wurtzite GaN alloyed with Be at 4.17% of the metal sites and O at 4.17% of the non-metal sites, relaxed lattice parameters and positions (zero stress), one Ga46Be2N46O2 SQS, no configurational averaging by r²SCAN+rVV10 => mass density 6.042 g/cm³, effective IR-active phonon frequency for E ⊥ c 529 cm^-1, effective polar phonon frequency along c 527 cm^-1
otherwise clean Si(001)-2×1, with one Ge atom just under the site, reaction SiH2Cl* → SiHCl* + H* (decomposition of an adsorbed fragment; the group's H moves to a surface Si atom that is three or more bonds from its site, and its Si atom bonds to a surface Si atom that is two bonds from its site) at the two atoms of one dimer (Si-SiH2Cl and Si-Cl), 2.36 nm² cell by rev-vdW-DF2//r²SCAN+rVV10 (remark: not checked against measurements; a bare dimer is flat rather than buckled in some state) => reaction energy -0.39 eV, ΔEr to the product at the lowest-energy site found -0.82 eV
gas-phase reaction Ru(hfac)2(CO)2 → Ru(hfac)2(CO) + CO, hfac: hexafluoroacetylacetonato by a collision-limit estimate on ωB97M-V//PBE0-D3(BJ) (remark: not checked against measurements) => upper limit of log10 k∞ (k∞ in s⁻¹) at 200 °C -0.1, upper limit of log10 k∞ (k∞ in s⁻¹) at 300 °C 3.0, upper limit of log10 k∞ (k∞ in s⁻¹) at 400 °C 5.2
bixbyite indium oxide (Ia-3), sulfur substitutional on oxygen, charge +2, atom: O with 1 S at 1.68 Å and 2 In at 2.27 to 2.29 Å, 1.7 Å from the defect by r²SCAN => ground-state Bader charge of O -1.18 e, change in O Bader charge relative to the perfect crystal 0.11 e
one K atom on substrate-free monolayer 1H-WSe2 with a W-centred vacancy complex that includes all six Se neighbours, three from each face, at the site where it adsorbs by r²SCAN+rVV10 => Bader charge of K 0.85 e, Hirshfeld moment on K 0.00 μB, spin moment of the whole cell (N↑ − N↓) 1 μB, closest K–Se distance 3.37 angstrom, closest K–W distance 3.99 angstrom
SiBr3N(CH3)2 adsorbed on Si-terminated C54-TiSi2(111) by rev-vdW-DF2 => length of the C–N bond in the adsorbed state 1.47 angstrom, length of the N–Si bond in the adsorbed state 1.73 angstrom, d_max(Si-Br) within the adsorbate 2.23 angstrom
molybdenum disilicide (MoSi2) (I4/mmm), H atoms dispersed at random in the lattice interstices, N_defects/N_sites = 5.8/100 by LDA on PBEsol geometries => density of states at the Fermi level 0.20 states/(eV atom)
NH2N/W(110) adsorption system by r²SCAN+rVV10//rev-vdW-DF2 (remark: the same calculation in rev-vdW-DF2 missed its lab check) => formation energy relative to NH3(g) and H2(g) -0.50 eV
added indium atom in borosilicate glass with B:Si = 4:15, in the 0 charge state, mean over the most stable site of each cell by r²SCAN+rVV10 on r²SCAN geometries (remark: not checked against measurements; the glass is a bond-switching model) => heat of solution relative to bulk In 1.94 eV, solution energy relative to a free indium atom -0.70 eV
the gas-phase dissociation Al(acac)2⁻ → Al(acac) + acac⁻, acac: acetylacetonato by ωB97M-V//ωB97X-D3(BJ) (remark: not checked against measurements; a ground state's spin is unsure; spin-contaminated) => ΔE of dissociation at 0 K 3.00 eV
gaseous Cu(acac)(CNMe)⁻, doublet, anion of: (acetylacetonato)(methyl isocyanide)copper by ωB97X-D3(BJ) (remark: the ion is at best metastable) => zero-point energy 4.277 eV
intralayer interstitial Ni in free-standing monolayer MoTe2 (2H phase) by dielectric-dependent range-separated hybrid r²SCAN (remark: such values missed their lab check) => (+/0) CTL above the VBM 0.21 eV, (+/0) CTL below the CBM 1.69 eV, ε(+1/0) − E_vac -5.19 eV, (0/−) CTL above the VBM 1.62 eV, (0/−) CTL below the CBM 0.28 eV, ε(0/-1) − E_vac -3.78 eV
single Na atom on freestanding monolayer h-BN with one N vacancy, landing site for approach from below by r²SCAN+rVV10 => Bader charge of Na 0.83 e, Hirshfeld moment on Na 0.00 μB, spin moment of the whole cell (N↑ − N↓) 0 μB, closest Na–B distance 2.70 angstrom
SiO2/strained-Si0.75Ge0.25(001) (in-plane lattice constant of Si), Si atom (bonded to 1 F at 1.58 Å and 3 O at 1.58 to 1.62 Å; bonded to the added F; 4.4 Å into the amorphous SiO2 from the interface) at an O vacancy with added F (charge 0; spin moment 1 μB; 3.8 Å into the amorphous SiO2 from the interface) in a stack by PBEsol ΔSCF on HSE06 geometries (remark: atoms' shifts narrowly missed their lab check; one small model of the interface; the alloy is an ordered stand-in; the mean of any spin-split line; the frozen core made Si's shifts 12% too large in test molecules) => ΔBE (Si 2p, same atom, with defect minus without) 0.51 eV
amorphous InGaZnO4 with a low mass density of 5.24 g cm⁻³, O atom (bonded to 1 In, 2 Ga and 1 Zn; 3.07 Å from the defect) at interstitial H (charge -1; as a hydroxyl; nearest metals Zn at 2.5 Å, In at 2.7 Å, In at 2.9 Å, Zn at 3.0 Å and In at 3.4 Å) by HSE06 on r²SCAN geometries (remark: such values missed their lab check; a learned potential made the glass; the structure isn't a minimum in HSE06; it may ionize in a larger cell; metals trap two of the electrons, and in HSE06 such forms are almost never as stable as charge +1; the sign means little, as η is near 1) => nuclear quadrupole coupling constant C_Q of ¹⁷O -3.01 MHz
HfO2/SiO2 on Si(001), interstitial H (charge -1; 2.2 Å into the amorphous SiO2 from the Si/SiO2 interface at the channel's upper face; nearest its centre are H at 0.0 Å, Si at 1.5 Å and O at 2.5 Å) in a stack by PBEsol on HSE06 geometries (remark: atoms' shifts narrowly missed their lab check; one small model of the interface; includes a wider rearrangement of the stack) => initial-state contribution to the defect-induced Si 2p binding-energy shift of an atom 3.2 Å from the defect's center -0.09 eV, initial-state contribution to the defect-induced Si 2p binding-energy shift of an atom 3.4 Å from the defect's center -0.16 eV, initial-state contribution to the defect-induced O 1s binding-energy shift of an atom 3.5 Å from the defect's center 0.01 eV, initial-state contribution to the defect-induced Si 2p binding-energy shift of an atom 3.6 Å from the defect's center -0.01 eV, defect-induced Si 2p BE shift without final-state effects (one atom 3.9 Å from the defect center, lower signed value of the 2 site types there) -0.03 eV, initial-state Si 2p core-level shift (CLS) in binding energy due to the defect for a single atom at 3.9 Å from its centre (higher in value of 2 inequivalent sites there) 0.07 eV
hydroxylated monoclinic HfO2(-111) with 2.3 terminal and 2.3 bridging OH/nm², reaction O-H* + O-HfCl3* → (O)2HfCl2* + HCl (later ligand exchange; following O-H* + HfCl4 → O-HfCl3* + HCl; the grafted Hf is bonded to two O and one OH of the surface), 1.31 nm² surface cell by transition-state theory on RPBE//r²SCAN+rVV10 (remark: r2SCAN+rVV10 missed its lab check on barriers; the products lie above the transition state) => log₁₀ of the first-order rate constant for barrier crossing at 100 °C, in s⁻¹ -2.3, log₁₀ of the first-order rate constant for barrier crossing at 200 °C, in s⁻¹ 1.0, log₁₀ of the first-order rate constant for barrier crossing at 300 °C, in s⁻¹ 3.3, log₁₀ of the first-order rate constant for barrier crossing at 400 °C, in s⁻¹ 4.8
AlN (wurtzite), Sc content 8.33% of cation sites, (0001) monodomain film, in-plane biaxial strain -3%, a single quasi-random Al44Sc4N48 configuration by r²SCAN+rVV10 (remark: not checked against measurements) => piezoelectric tensor component e33 1.11 C m⁻², piezoelectric tensor component e31 -0.78 C m⁻², piezoelectric tensor component e15 -0.53 C m⁻², thin-film piezoelectric stress constant e31,f (clamped) -1.11 C m⁻²
butanal adsorbed on hydroxylated anatase TiO2(001), with 4.7 terminal OH per nm², molecular adsorbate, areal density 0.78 nm⁻² by r²SCAN+rVV10 (remark: the real surface's reconstruction is left out; at best metastable, as a reacted form is lower in r2SCAN+rVV10; a bond of the surface opens) => shortest bond length between an O atom of the adsorbate and an Ti atom of the surface 1.86 angstrom, shortest bond length between an C atom of the adsorbate and an O atom of the surface 1.47 angstrom, largest change in C-O bond length on adsorption 0.173 angstrom, largest change in C-H bond length on adsorption -0.019 angstrom, largest-magnitude change in C-C bond length on adsorption (signed) 0.015 angstrom
the aqueous cleavage of the Si-N bond of Si(CH3)2(NH2)-NHSiH3 (a cluster model of SiCN) by acid hydrolysis with H3O⁺, 3 further explicit waters, etchant at 1 mol/L, associative path by r²SCAN-D4/SMD//B3LYP-D4 (remark: this method missed its lab check; ωB97M-V's Si-N barriers are far below those from measured etch rates) => Gibbs free energy barrier at 25 °C (largest rise from the reactants or any preceding minimum) 35.3 kJ mol⁻¹, log10 of the per-bond transition state theory rate in s⁻¹ at 25 °C in 1 M etchant 6.6
gas-phase electron-impact dissociative ionization e + SiHFClI → SiHFCl⁺ + I + 2e by r²SCAN-D4//ωB97X-D3(BJ) (remark: not checked against measurements) => 0 K thermochemical threshold energy 11.34 eV
YAG (YAG), silicon interstitial, under the most favourable growth conditions for the dopant, Δμ_Si = 0 eV relative to the elemental phase by r²SCAN with HSE06 band edges (remark: a lower state may be missing; an unsure finite-size correction; not checked against measurements) => energy of formation for net charge +4 with the electron chemical potential at the VBM -9.88 eV, energy of formation for net charge +3 with the electron chemical potential at the VBM -5.87 eV, formation energy (EF = Eg/2) 2.63 eV
the gas-phase dissociation GaF3(NHMe2)⁻ (in loosely held pieces) → GaF2(NHMe2) + F⁻ by ωB97M-V//ωB97X-D3(BJ) (remark: not checked against measurements) => ΔE of dissociation at 0 K 2.72 eV
bare Ru(0001), C atom (bonded to 3 H and Al, and to Ru of the surface; one of 2 alike) of intact adsorbed AlHMe2, coverage 0.99 per nm² by PBEsol ΔSCF on r²SCAN+rVV10 geometries (remark: not checked against measurements; at best metastable, as a reacted form is lower) => core-level C 1s binding-energy shift (relative to C bonded to 3 H and Al in gaseous AlHMe2, after adding the adsorbate-free surface's work function) -1.18 eV